Relaxed structures from a DFT study of the reaction C8H18O3P* + H* → C8H18 + HO3P* at a full inhibitor layer of octylphosphonic acid (bound by OctPO3H2 + NH2* → PC8H18O3* + NH3; 4.3 per nm²) on amorphous Si3N4 with 4.3 NH2 and 4.3 NH per nm²

They can include metastable forms and reference structures, such as a clean host or a free molecule. Learned potentials proposed many of the starting structures, and made any amorphous part.

A slab (C32H90N41O15P5Si31), relaxed in r2SCAN+rVV10 with the first 39 atoms held:
214
Lattice="10.7284 0 0 0.5929 10.8538 0 0 0 35" pbc="T T F"
H 2.188 4.547 6
H 5.754 2.33 6.18
H 10.494 4.261 6.169
H 3.997 7.335 6.398
H 6.981 8.052 6.418
H 3.483 2.948 6.589
H 6.258 10.457 6.727
H 5.228 4.859 6.786
Si 1.007 4.577 6.898
H 1.956 8.568 7.009
H 10.335 1.802 7.178
N 3.734 6.919 7.282
Si 5.192 1.868 7.478
N 3.711 2.662 7.536
N 8.811 6.255 7.483
H 2.967 10.382 7.474
N 5.474 0.144 7.553
H 8.732 0.884 7.606
H 11.187 8.916 7.608
N 0.959 6.191 7.706
Si 7.428 7.49 7.714
N 8.138 0.096 7.828
Si 4.791 5.75 7.882
Si 2.231 7.385 7.867
N 10.335 8.554 8.019
N 1.193 3.546 8.275
Si 10.277 6.88 8.401
N 3.258 10.443 8.433
Si 10.619 2.415 8.501
N 6.178 6.616 8.522
Si 6.697 0.455 8.707
N 6.376 2.136 8.839
Si 2.889 3.427 8.774
Si 9.291 9.658 8.783
Si 8.696 4.95 8.914
N 7.897 8.588 8.904
N 9.094 3.269 8.985
N 3.942 4.813 9.137
N 2.371 7.853 9.543
Si 2.261 0.799 9.608
N 0.543 1.152 9.57
Si 3.471 9.263 9.641
Si 7.484 3.039 9.849
N 9.8 5.957 9.793
N 7.274 4.748 9.892
N 3.104 2.254 9.974
N 4.974 8.654 10.027
Si 6.634 8.925 10.036
Si 6.424 6.21 10.218
N 7.106 10.535 10.339
N 9.639 10.536 10.304
Si 3.933 5.083 10.825
N 3.395 10.569 10.813
Si 10.52 0.259 10.89
Si 1.953 7.062 11.091
N 7.026 7.607 11.104
N 2.288 5.326 11.238
N 5.006 6.287 11.216
N 7.744 2.513 11.507
Si 10.011 5.777 11.471
Si 8.428 10.338 11.506
Si 3.663 2.43 11.597
Si 4.694 7.932 11.63
N 0.965 9.678 11.596
N 4.634 3.788 11.658
N 11.103 7.067 11.739
N 10.5 4.137 11.868
N 3.023 7.976 12.125
N 4.741 1.236 12.167
Si 4.368 10.686 12.245
N 10.436 1.357 12.27
Si 9.405 2.775 12.314
Si 1.447 4.206 12.269
Si 10.639 8.575 12.448
N 8.969 8.879 12.36
Si 6.429 1.731 12.548
N 2.164 2.646 12.47
N 8.711 6.072 12.537
Si 7.916 7.555 12.541
H 4.88 4.119 12.591
N 5.246 9.261 12.621
Si 2.128 9.323 12.845
N 7.379 0.377 12.882
Si 1.24 1.37 13.179
H 8.406 5.395 13.228
N 2.92 10.804 13.334
H 5.322 9.098 13.623
O 1.629 4.829 13.848
H 7.897 10.723 13.75
O 9.061 3.125 13.864
N 0.894 8.675 13.882
O 6.157 2.584 13.958
O 4.112 5.418 14.046
O 7.087 7.657 13.956
O 0.821 1.747 14.734
P 2.88 5.041 14.734
H 0.658 9.182 14.736
O 3.823 2.448 14.812
O 7.574 4.71 14.9
H 10.172 5.689 15.055
P 5.331 2.076 15.211
H 3.226 1.876 15.347
P 8.772 3.763 15.284
O 5.488 0.611 15.431
H 3.29 10.77 15.423
H 7.252 5.443 15.524
P 6.869 7.956 15.493
O 5.602 8.899 15.523
H 8.384 9.828 15.54
H 5.798 9.882 15.57
H 0.293 4.346 15.797
C 10.075 4.881 15.789
P 0.899 0.885 16.083
H 9.135 8.345 16.123
O 0.62 10.555 16.091
O 2.472 0.518 16.162
H 5.555 4.162 16.174
O 2.62 4.927 16.162
O 6.649 6.685 16.225
C 8.214 8.937 16.154
O 8.544 2.698 16.277
C 5.645 3.151 16.584
H 6.676 3.005 16.899
H 10.941 7.258 16.944
H 1.263 2.992 17.004
C 9.791 5.444 17.192
H 8.814 5.941 17.218
C 0.745 2.098 17.368
H 10.408 2.34 17.427
H 3.636 2.962 17.382
H 8.355 0.355 17.554
H 1.121 5.915 17.586
C 10.879 6.414 17.644
C 7.862 9.352 17.594
H 6.871 9.817 17.601
C 4.664 2.995 17.749
H 9.728 4.612 17.902
H 4.679 5.108 18.1
H 7.784 8.453 18.215
C 8.851 10.334 18.208
H 4.854 2.057 18.282
H 9.847 9.881 18.257
H 2.355 1.363 18.61
C 1.325 1.71 18.728
H 6.969 4.139 18.747
C 4.804 4.192 18.689
H 1.12 8.724 18.796
H 1.67 3.791 19.081
C 10.672 6.94 19.057
H 9.706 7.457 19.13
H 0.758 0.881 19.158
H 3.987 4.181 19.416
C 6.127 4.244 19.442
H 2.021 7.358 19.424
H 6.808 0.365 19.529
H 6.39 6.373 19.519
C 1.059 7.882 19.498
H 8.847 1.799 19.622
C 1.301 2.927 19.649
C 8.401 10.771 19.598
H 10.617 6.094 19.755
H 0.266 3.166 19.922
H 6.188 3.387 20.126
C 6.301 5.539 20.226
H 8.293 9.889 20.243
H 9.757 0.465 20.318
C 8.754 0.909 20.259
H 3.165 2.471 20.6
H 8.398 5.217 20.577
H 2.043 10.192 20.653
H 5.397 5.735 20.818
C 2.156 2.784 20.899
C 0.873 8.407 20.914
H 2.395 4.917 20.965
H 10.629 8.912 20.991
H 8.065 7.579 21.123
C 7.507 5.506 21.151
H 2.939 8.844 21.317
C 1.972 9.361 21.363
H 1.771 1.985 21.542
H 7.311 1.755 21.619
H 0.828 7.561 21.612
C 8.32 1.324 21.659
H 9.321 3.224 21.693
C 2.252 4.093 21.678
H 7.361 4.713 21.897
C 7.781 6.823 21.864
H 4.33 3.879 22.162
H 1.299 4.297 22.183
H 8.241 0.43 22.292
H 10.279 1.902 22.327
C 9.267 2.322 22.313
H 6.856 7.185 22.329
H 9.782 6.274 22.485
H 3.64 6.256 22.601
C 3.395 4.125 22.684
C 1.74 9.901 22.768
H 0.788 10.436 22.826
C 8.87 6.692 22.919
H 2.53 10.589 23.074
H 3.255 3.342 23.439
C 3.556 5.477 23.369
H 9.127 7.655 23.366
H 1.703 9.088 23.498
C 8.849 2.698 23.728
H 7.844 3.129 23.738
H 5.687 5.327 23.726
H 8.553 6.022 23.722
H 2.647 5.708 23.936
H 9.529 3.43 24.168
C 4.77 5.529 24.286
H 8.836 1.82 24.378
H 4.879 6.507 24.759
H 4.697 4.78 25.078

A molecule (C8H18), relaxed in r2SCAN+rVV10:
26
C8H18
H -1.066 -2.458 -4.632
C 1.378 2.236 3.615
C 0.372 1.356 2.885
C 0.793 1.037 1.456
C -0.206 0.159 0.714
C 0.214 -0.164 -0.714
C -0.791 -1.034 -1.457
C -0.368 -1.366 -2.883
C -1.388 -2.228 -3.616
H 2.355 1.752 3.669
H 1.512 3.189 3.097
H 1.058 2.454 4.635
H 0.233 0.42 3.436
H -0.606 1.848 2.87
H 1.772 0.544 1.468
H 0.933 1.974 0.903
H -0.349 -0.776 1.27
H -1.184 0.654 0.7
H 1.189 -0.667 -0.7
H 0.364 0.771 -1.268
H -1.764 -0.528 -1.477
H -0.946 -1.966 -0.901
H -0.207 -0.434 -3.436
H 0.6 -1.877 -2.861
H -1.546 -3.174 -3.094
H -2.354 -1.722 -3.679
